Computed values

vdW-DF2 predicts that Ba1 Co1 Ge1 Sr1 (space group Pm) (1 + 1 superlattice) (remark: doubtful: it includes the strain energy of another functional's geometry) has a ΔEf of -0.23 eV/atom.